DFT results

## Fe2RuGa3 in P4/mmm
SevenNet-l3i5 (machine-learned potential) results
cell volume per atom: 13 Å³ per atom

## rhombohedral ordered MgSe0.25Te0.75 in R3m, #160
TASK results
calculated lowest direct band-gap energy E_dir: 4.151 eV

## orthorhombic MgCd5S4Se2 in Pmm2, #25
DFT-r2SCAN results
reciprocal of the direction-averaged inverse hole effective mass: 0.389 mₑ

## NaBe4P3 in R-3m
rVV10 results
cell volume per atom: 15 Å³ per atom

## triclinic ordered Sr0.5Ca0.5Sb2 in P-1, #2
DFT-r2SCAN results
lowest optical phonon frequency at Γ (imaginary shown as negative): 44.82 cm⁻¹

## monoclinic Co3KCs2Se6 in C2/m, #12, -1.2% biaxial strain parallel to (100)
DFT-r2SCAN results
ΔE vs. the undeformed cell: 1.979 meV atom⁻¹
mean in-plane stress σ∥ (positive = tensile): -1.171 GPa

## TiCu2 in P6/mmm
DFT-r2SCAN results
formation enthalpy: -0.1 eV atom⁻¹

## InAl3Bi4 in Cm
DFT-r2SCAN results
lowest optical phonon frequency at Γ (imaginary shown as negative): 28.31 cm⁻¹

## CaTiPt2Al in I-4m2
DFT-HSE06 results
remark: without LO-TO splitting
highest Γ-point phonon frequency: 333 cm⁻¹

## tetragonal SnAgCa2 in P4/mmm, #123
DFT-HSE06 results
remark: doubtful
average electron speed at the Fermi level: 7.333 10⁵ m/s

## Co5Al4Ge in P4/mmm, +1% uniaxial strain along [001]
BEEF-vdW results
near-Fermi-level density of states (DOS, window half-width ≈ 0.2 eV): 0.459 states/eV per atom
degree of spin polarisation around EF: 29.41 %
maximum site-projected spin moment: 0.644 μ_B
ΔE vs. the undeformed cell: 0.576 meV atom⁻¹
tension-positive uniaxial stress: 1.724 GPa

## tetragonal Ga2FeTe4 in P-42m, #111, uniaxial strain ∥ [001]: -3.6%
HISS results
remark: not the ground state
calculated electronic band gap: 1.2 eV